Calculated properties

Crystal & Space group & System & Functional & Remark & Surface energy γ [J/m2] \\
\hline
Mg2HgSe3 & Cc & (33-1) surface & r2SCAN+rVV10 & - & 0.51 \\
tetragonal Ta$_{2}$Ge (105) & I4/mmm, no. 139 & - & r2SCAN meta-GGA & - & 1.96 \\
orthorhombic NiGeAs (100) & Pmn2$_{1}$, no. 31 & NSP calculation & r2SCAN meta-GGA & - & 1.09 \\
orthorhombic NiYGe$_{2}$ (111) & Cmcm, no. 63 & NSP calculation & r2SCAN meta-GGA & - & 1.20 \\
monoclinic ordered Hf$_{0.5}$Ti$_{2.5}$C$_{2}$ (100) & C2/m, no. 12 & - & GGA-PBEsol & - & 1.90 \\
cubic PtPdMo$_{3}$N (210) & P2$_{1}$3, no. 198 & - & r2SCAN meta-GGA & - & 2.56 \\
orthorhombic praseodymium monosilicide (PrSi) & Pnma, no. 62 & (001) surface plane & r2SCAN meta-GGA & - & 1.08 \\
tetragonal Ga$_{7}$Ag$_{16}$B$_{8}$AsS$_{32}$ (100) & I-4, no. 82 & - & r2SCAN meta-GGA & - & 0.86 \\
La2Pt3GaSi4 & P-4m2 & (111) surface & r2SCAN meta-GGA & - & 1.32 \\
orthorhombic CuIrHf (110) & Imma, no. 74 & - & r2SCAN meta-GGA & - & 2.14 \\
Pt2InBi & P-6m2 & (11-20) surface & r2SCAN meta-GGA & - & 0.91 \\
orthorhombic Pd$_{5}$Sc$_{2}$Ge$_{3}$ (110) & Cmc2$_{1}$, no. 36 & - & r2SCAN meta-GGA & - & 1.32 \\
YPd2Sn & Fm-3m & (111) surface & r2SCAN meta-GGA & - & 1.25 \\
monoclinic Te$_{3}$Se (110) & C2/m, no. 12 & - & r2SCAN+rVV10 & - & 0.20 \\
monoclinic K$_{3}$As$_{2}$Te$_{4}$ (10-1) & C2/c, no. 15 & - & r2SCAN meta-GGA & - & 0.17 \\
tetragonal GaPdMg$_{4}$ (110) & I422, no. 97 & - & r2SCAN meta-GGA & - & 0.91 \\
triclinic Hf$_{7}$RhBaO$_{16}$ (2-12) & P1, no. 1 & - & r2SCAN meta-GGA & may be polar & 1.06 \\
Mn2Fe5Al & P4/mmm & (112) surface & r2SCAN meta-GGA & - & 2.21 \\
cubic silver phosphate (Ag$_{3}$PO$_{4}$) & P-43n, no. 218 & (110) surface plane & r2SCAN meta-GGA & - & 0.46 \\
monoclinic Ti$_{12}$Sn$_{3}$O$_{32}$C (110) & C2, no. 5 & - & r2SCAN meta-GGA & perhaps lowered by a distortion & 0.97 \\
monoclinic AsSe$_{2}$ (001) & C2/m, no. 12 & - & r2SCAN+rVV10 & - & 0.19 \\
Hf2TaGe2 & P4/mbm & (100) surface & r2SCAN meta-GGA & - & 2.25 \\
tetragonal bismuth copper oxyselenide (BiCuOSe) & P4/nmm, no. 129 & (100) surface plane & r2SCAN meta-GGA & - & 0.49 \\
monoclinic VSn$_{11}$Pb$_{4}$Te$_{16}$ (11-1) & Cm, no. 8 & - & r2SCAN+rVV10 & - & 0.41 \\
orthorhombic GaCdAgTe$_{3}$ (510) & C222$_{1}$, no. 20 & - & r2SCAN+rVV10 & perhaps lowered by a distortion & 0.42 \\
Gd3B2N4 & Immm & (100) surface & r2SCAN meta-GGA & - & 1.76 \\
Sc5Rh2Al4 & Pbam & (111) surface & r2SCAN meta-GGA & - & 1.64 \\
wolframite-type scandium tantalate (110) & - & - & r2SCAN meta-GGA & - & 1.35 \\
tetragonal Ga$_{3}$Rb (100) & I-4m2, no. 119 & - & r2SCAN+rVV10 & - & 0.69 \\
tetragonal ZnIr$_{2}$Si (101) & P4/mmm, no. 123 & - & r2SCAN meta-GGA & - & 1.71 \\
GaS2 & P-1 & (001) surface & r2SCAN+rVV10 & - & 0.29 \\
Mg8Hg3ZnS12 & P1 & (001) surface & r2SCAN meta-GGA & - & 0.49 \\